DFT-LDA run on HfNiPd (I4mm) (remark: doubtful: it includes the strain energy of another functional's geometry) finished: ΔH_f = -0.60 eV/atom